Simulation summary

With HSE06 with spin–orbit coupling, we obtain for conduction-band electrons in O8 Ti3 Zn2 (space group C2/m) a Seebeck coefficient at 900 K and a carrier concentration of 1e+18 cm⁻³ of -730 μV K⁻¹, a Seebeck coefficient at 900 K and a carrier concentration of 1e+19 cm⁻³ of -532 μV K⁻¹, a Seebeck coefficient at 900 K and a carrier concentration of 1e+20 cm⁻³ of -336 μV K⁻¹ and a Seebeck coefficient at 900 K and a carrier concentration of 1e+21 cm⁻³ of -163 μV K⁻¹.

Calculations on conduction-band electrons in Al5 C3 N1 (space group P6₃/mmc) with HSE06 with spin–orbit coupling yield a Seebeck coefficient at 900 K and a carrier concentration of 1e+21 cm⁻³ of -75 μV K⁻¹.

Calculations on conduction-band electrons in Mg1 Na2 O8 P2 Sr1 (space group C2/c) with HSE06 with spin–orbit coupling yield a Seebeck coefficient at 900 K and a carrier concentration of 1e+18 cm⁻³ of -539 μV K⁻¹, a Seebeck coefficient at 900 K and a carrier concentration of 1e+19 cm⁻³ of -343 μV K⁻¹ and a Seebeck coefficient at 900 K and a carrier concentration of 1e+20 cm⁻³ of -160 μV K⁻¹.

With HSE06 with spin–orbit coupling, we obtain for conduction-band electrons in magnesium tetrahydroaluminate (MgAl₂H₈) (space group P3̄m1) a Seebeck coefficient at 900 K and a carrier concentration of 1e+18 cm⁻³ of -673 μV K⁻¹, a Seebeck coefficient at 900 K and a carrier concentration of 1e+19 cm⁻³ of -474 μV K⁻¹, a Seebeck coefficient at 900 K and a carrier concentration of 1e+20 cm⁻³ of -279 μV K⁻¹ and a Seebeck coefficient at 900 K and a carrier concentration of 1e+21 cm⁻³ of -109 μV K⁻¹.

Calculations on conduction-band electrons in kurgantaite (SrCaB₅O₉Cl·H₂O) with HSE06 with spin–orbit coupling yield a Seebeck coefficient at 900 K and a carrier concentration of 1e+18 cm⁻³ of -557 μV K⁻¹, a Seebeck coefficient at 900 K and a carrier concentration of 1e+19 cm⁻³ of -360 μV K⁻¹ and a Seebeck coefficient at 900 K and a carrier concentration of 1e+20 cm⁻³ of -175 μV K⁻¹.

Calculations on conduction-band electrons in Ag2 S4 Sb1 Y1 (space group P2/m) with r²SCAN with spin–orbit coupling (remark: The undoped crystal's own electrons and holes change the coefficient by 10 μV/K or more up to 10¹⁸ per cm³ at 600 K and up to 10¹⁹ at 900 K, and the second set's often at heavier doping and lower temperature too. Those values hang on the gap, and on giving electrons and holes the same relaxation time. r2SCAN usually makes a gap too narrow. HSE06 gives these bands a gap of 0.79 eV) yield a Seebeck coefficient at 900 K and a carrier concentration of 1e+18 cm⁻³ of -64 μV K⁻¹, a Seebeck coefficient at 900 K and a carrier concentration of 1e+19 cm⁻³ of -334 μV K⁻¹, a Seebeck coefficient at 900 K and a carrier concentration of 1e+20 cm⁻³ of -235 μV K⁻¹ and a Seebeck coefficient at 900 K and a carrier concentration of 1e+21 cm⁻³ of -98 μV K⁻¹.

Calculations on holes in C4H8Li2O8 (space group P-1) with HSE06 with spin–orbit coupling yield a Seebeck coefficient at 900 K and a carrier concentration of 1e+18 cm⁻³ of 783 μV K⁻¹, a Seebeck coefficient at 900 K and a carrier concentration of 1e+19 cm⁻³ of 584 μV K⁻¹, a Seebeck coefficient at 900 K and a carrier concentration of 1e+20 cm⁻³ of 386 μV K⁻¹ and a Seebeck coefficient at 900 K and a carrier concentration of 1e+21 cm⁻³ of 181 μV K⁻¹.

Calculations on conduction-band electrons in hafnium disulphide (HfS₂) (space group R3̄m) with r²SCAN with spin–orbit coupling (remark: The undoped crystal's own electrons and holes change the coefficient by 10 μV/K or more up to 10¹⁸ per cm³ at 900 K, and the second set's often at heavier doping and lower temperature too. Those values hang on the gap, and on giving electrons and holes the same relaxation time. r2SCAN usually makes a gap too narrow. HSE06 gives these bands a gap of 1.80 eV) yield a Seebeck coefficient at 900 K and a carrier concentration of 1e+18 cm⁻³ of -708 μV K⁻¹, a Seebeck coefficient at 900 K and a carrier concentration of 1e+19 cm⁻³ of -522 μV K⁻¹, a Seebeck coefficient at 900 K and a carrier concentration of 1e+20 cm⁻³ of -326 μV K⁻¹ and a Seebeck coefficient at 900 K and a carrier concentration of 1e+21 cm⁻³ of -149 μV K⁻¹.

Calculations on conduction-band electrons in Ag1 F5 Ti1 (space group Immm) with HSE06 with spin–orbit coupling yield a Seebeck coefficient at 900 K and a carrier concentration of 1e+18 cm⁻³ of -833 μV K⁻¹, a Seebeck coefficient at 900 K and a carrier concentration of 1e+19 cm⁻³ of -634 μV K⁻¹, a Seebeck coefficient at 900 K and a carrier concentration of 1e+20 cm⁻³ of -436 μV K⁻¹ and a Seebeck coefficient at 900 K and a carrier concentration of 1e+21 cm⁻³ of -242 μV K⁻¹.

With HSE06 with spin–orbit coupling, we obtain for holes in the valence band of B6 Ba2 Mg1 O12 (space group R3̄) a Seebeck coefficient at 900 K and a carrier concentration of 1e+18 cm⁻³ of 795 μV K⁻¹, a Seebeck coefficient at 900 K and a carrier concentration of 1e+19 cm⁻³ of 597 μV K⁻¹, a Seebeck coefficient at 900 K and a carrier concentration of 1e+20 cm⁻³ of 398 μV K⁻¹ and a Seebeck coefficient at 900 K and a carrier concentration of 1e+21 cm⁻³ of 198 μV K⁻¹.

Calculations on holes in the valence band of S3 Se1 Sr4 (space group P4/mmm) with r²SCAN with spin–orbit coupling yield a Seebeck coefficient at 900 K and a carrier concentration of 1e+18 cm⁻³ of 665 μV K⁻¹, a Seebeck coefficient at 900 K and a carrier concentration of 1e+19 cm⁻³ of 468 μV K⁻¹, a Seebeck coefficient at 900 K and a carrier concentration of 1e+20 cm⁻³ of 277 μV K⁻¹ and a Seebeck coefficient at 900 K and a carrier concentration of 1e+21 cm⁻³ of 133 μV K⁻¹.

Calculations on conduction-band electrons in Ag1 F1 Mo1 O3 (space group P2₁/m) with r²SCAN with spin–orbit coupling yield a Seebeck coefficient at 900 K and a carrier concentration of 1e+18 cm⁻³ of -820 μV K⁻¹, a Seebeck coefficient at 900 K and a carrier concentration of 1e+19 cm⁻³ of -622 μV K⁻¹, a Seebeck coefficient at 900 K and a carrier concentration of 1e+20 cm⁻³ of -424 μV K⁻¹ and a Seebeck coefficient at 900 K and a carrier concentration of 1e+21 cm⁻³ of -229 μV K⁻¹.

Calculations on holes in Rb2(H3PO4)(SeO4) (space group Pc) with HSE06 with spin–orbit coupling (remark: The holes are so heavy that they may hop rather than move in bands, which the calculation assumes) yield a Seebeck coefficient at 900 K and a carrier concentration of 1e+18 cm⁻³ of 824 μV K⁻¹, a Seebeck coefficient at 900 K and a carrier concentration of 1e+19 cm⁻³ of 626 μV K⁻¹, a Seebeck coefficient at 900 K and a carrier concentration of 1e+20 cm⁻³ of 427 μV K⁻¹ and a Seebeck coefficient at 900 K and a carrier concentration of 1e+21 cm⁻³ of 228 μV K⁻¹.

Calculations on holes in the valence band of wurtzite beryllium selenide with r²SCAN with spin–orbit coupling yield a Seebeck coefficient at 900 K and a carrier concentration of 1e+18 cm⁻³ of 635 μV K⁻¹, a Seebeck coefficient at 900 K and a carrier concentration of 1e+19 cm⁻³ of 438 μV K⁻¹, a Seebeck coefficient at 900 K and a carrier concentration of 1e+20 cm⁻³ of 251 μV K⁻¹ and a Seebeck coefficient at 900 K and a carrier concentration of 1e+21 cm⁻³ of 103 μV K⁻¹.

With r²SCAN with spin–orbit coupling, we obtain for conduction-band electrons in 3R-calcium digermanide (space group R3̄m) (remark: The undoped crystal's own electrons and holes change the coefficient by 10 μV/K or more up to 10²¹ per cm³ at 300 K, up to 10²¹ at 600 K and up to 10²¹ at 900 K, and the second set's often at heavier doping and lower temperature too. Those values hang on the overlap, and on giving electrons and holes the same relaxation time. r2SCAN can close a real gap) a Seebeck coefficient at 900 K and a carrier concentration of 1e+18 cm⁻³ of -51 μV K⁻¹, a Seebeck coefficient at 900 K and a carrier concentration of 1e+19 cm⁻³ of -51 μV K⁻¹, a Seebeck coefficient at 900 K and a carrier concentration of 1e+20 cm⁻³ of -55 μV K⁻¹ and a Seebeck coefficient at 900 K and a carrier concentration of 1e+21 cm⁻³ of -66 μV K⁻¹.

Calculations on electrons in Na2MgGeO4 (space group Pc) with r²SCAN with spin–orbit coupling yield a Seebeck coefficient at 900 K and a carrier concentration of 1e+18 cm⁻³ of -524 μV K⁻¹, a Seebeck coefficient at 900 K and a carrier concentration of 1e+19 cm⁻³ of -327 μV K⁻¹ and a Seebeck coefficient at 900 K and a carrier concentration of 1e+20 cm⁻³ of -147 μV K⁻¹.